rock-salt GaP in Fm-3m by RPA@r2SCAN → relative energy vs. the sphalerite-type polymorph 493.0 meV/atom